Computed values

formula & system & functional & remark & result \\
\hline
hydroxylated α-cristobalite SiO$_2$(101) (single silanols, 4.9 OH/nm²) & band of the bend of CH bonded to two C and Ru (mixed with the skeletal bend at CH bonded to two C and Ru; the 5th highest in wavenumber of 8 such; one mode per cell) at the reacting site after the step Ru(chd)(CO)3 → Ru(chd)(CO)2* + CO (chd = 1,3-cyclohexadiene), 1.6 nm² cell & rev-vdW-DF2 & such values missed their lab check in r2SCAN+rVV10; the product may have lower forms & harm. freq. 999 cm-1 \\
Cu(111) (clean) & band of the symmetric Si-C stretch of CH3 bonded to Si (one mode per cell) at the reacting site after the step SiMe3(NMe2) → SiMe3* + NMe2*, 0.9 nm² cell & r2SCAN+rVV10 & such values missed their lab check in r2SCAN+rVV10; the product may have lower forms & harm. freq. 609 cm-1; harmonic frequency ω of the deuterated analog (D for H) 554 cm-1 \\
amorphous InGaZnO$_4$ with 6.9 OH/nm² & band of the Ga-O stretch of OH bonded to Ga (one mode per cell) at the reacting site after the step O-H* + Si(OEt)4 → O-Si(OEt)3* + EtOH, 1.2 nm² cell & r2SCAN+rVV10 & such values missed their lab check in r2SCAN+rVV10; one small patch, and a learned potential made the glass; the product may have lower forms & harm. freq. 687 cm-1; harmonic frequency ω of the deuterated analog (D for H) 676 cm-1 \\
NH$_2$/H-terminated GaN(10-10) (one NH$_2$ on each surface Ga, one H on each surface N) & band of the bend of NH bonded to Ga and Hf (one mode per cell) at the reacting site after the step N-H* + HfCl4 → N-HfCl3* + HCl, 1.0 nm² cell & PBEsol & the product may have lower forms & harm. freq. 995 cm-1 \\
cubic gallium(III) arsenide & ($\mathrm{Se_{As}}$–$\mathrm{C_{As}}$) defect complex, charge 0, Cs symmetry, local vibrational mode: the highest of 3, mainly a stretch of Ga-C & PBEsol at r2SCAN's lattice & - & ω$_{harm}$ (64-site cell, 1 k-point) 567 cm-1 \\
bare Mo(110) & band of the umbrella of CH3 bonded to N (2 modes per cell) at the reacting site before the step NMe2* → NMe* + CH3* (earlier: NMe2 is adsorbed alone), 1.1 nm² cell & PBEsol & such values missed their lab check in r2SCAN+rVV10 & intensity-weighted mean harmonic frequency 1382 cm-1 \\
Ir(111), with a quarter layer of O in fcc hollows (2×2) & band of the symmetric Ru-C stretch of CH bonded to two C and Ru (one mode per cell) at the reacting site after the step RuCp2 → C10H9Ru* + H* (RuCp2 dissociates at a C-H bond of a ring), 1.0 nm² cell & PBEsol & such values missed their lab check in r2SCAN+rVV10; the product may have lower forms & harm. freq. 335 cm-1 \\
β-Si$_3$N$_4$(0001) with 6.0 OH/nm² and 6.0 NH/nm² & band of the symmetric Hf-N stretch of N bonded to two C and Hf (mixed with the rock of CH3 bonded to N; symmetric N-C stretch of CH3 bonded to N; one mode per cell) at the reacting site after the step O-H* + Hf(NMe2)4 → O-Hf(NMe2)3* + HNMe2, 1.5 nm² cell & PBEsol & such values missed their lab check in r2SCAN+rVV10; the product may have lower forms; less sure, as it couples to atoms that were held & harm. freq. 526 cm-1 \\
otherwise H-covered Si(110) & band of the rock of CH3 bonded to Ge (2 modes per cell) at the reacting site before the step CH3* + H* → CH4(g) (at two bonded surface atoms (Ge-CH3 and Ge-H)), 1.3 nm² cell & PBEsol & - & intensity-weighted mean harmonic frequency 758 cm-1 \\
hydroxylated monoclinic HfO$_2$(-111) with terminal and bridging OH densities of 2.3 and 2.3 nm⁻² respectively & band of the bend of OH bonded to two Hf (the higher in wavenumber of 2 such; one mode per cell) at the reacting site before the step O-H* + AlMe3 → O-AlMe2* + CH4, 1.3 nm² cell & r2SCAN+rVV10 & such values missed their lab check in r2SCAN+rVV10 & harm. freq. 1088 cm-1; harmonic frequency ω of the deuterated analog (D for H) 789 cm-1 \\
Ru(0001) with 0.25 ML of O in hcp hollows, (2×2) & band of the rock of CH3 bonded to N (mixed with the antisymmetric N-C stretch of CH3 bonded to N; the 2nd highest in wavenumber of 3 such; 12 modes per cell) at the reacting site after the step Hf(NMe2)4 → Hf(NMe2)3* + NMe2*, 1.0 nm² cell & r2SCAN+rVV10 & such values missed their lab check in r2SCAN+rVV10; the product may have lower forms & intensity-weighted mean harmonic frequency 1112 cm-1; harmonic frequency ω of the deuterated analog (D for H) 889 cm-1 \\
hydroxylated α-Al2O3(0001), with 15.3 bridging OH per nm² & band of the symmetric Ru-C stretch of C bonded to O and Ru (mixed with the symmetric Ru-C stretch of C bonded to three C and Ru; skeletal bend at C bonded to three C and Ru; one mode per cell) at the reacting site after the step Ru(dmbd)(CO)3 → Ru(dmbd)(CO)2* + CO (dmbd = 2,3-dimethylbutadiene), 1.4 nm² cell & rev-vdW-DF2 & such values missed their lab check in r2SCAN+rVV10; the product may have lower forms & harm. freq. 479 cm-1 \\